CaAl2Ga4 [I4/mmm] / rVV10 / near-Fermi-level density of states (DOS, window half-width ≈ 0.2 eV): 0.408 states/eV per atom
Ru2HfSi [P4/mmm] / PBEsol / elastic-constant Debye temperature T_D: 435.4 K
AlZn [I4_1/amd] / r2SCAN / electrical resistivity at 300 K: 3.5 μΩ·cm
LaCo3Al2 [P6/mmm] / r2SCAN / computed energy gap: 0.00 eV
SrCuCl4 [I4/mcm] / r2SCAN (remark: not the ground state) / largest on-site spin moment: 0.575 Bohr magnetons
SrIrRhSe6 [P312] / HISS / softest optical mode frequency at q = 0 (negative if unstable): -76.51 cm^-1
Ta2SiC [P63/mmc] / LDA / near-Fermi-level density of states (DOS, window half-width ≈ 0.2 eV): 0.321 states/eV per atom
MgIn2SiO6 [R3] / MACE-MPA-0+D3(BJ) (machine-learned potential) (remark: without LO-TO splitting) / highest optical phonon frequency at Γ: 699 cm^-1
LuRhF6 [R-3] / rev-vdW-DF2 / volume: 13.7 A^3/atom
AgTaCl6 [R-3], +0.75% (0001) biaxial strain / PET-OMAD-S+D3(BJ) (machine-learned potential) / volume: 22.8 A^3/atom
BiCuSeO [P4/nmm], at 3 gigapascals / HSE06 / computed energy gap: 1.33 eV; vs measured: BiCuSeO (ZrSiCuAs type, P4/nmm) at ambient pressure: band gap 0.8 eV (approximate)
zinc-blende BeS [F-43m], -1% uniaxial strain along [110] / HSE06 / computed energy gap: 4.07 eV; vs measured: unstrained BeS (F-43m): band gap 5.5 eV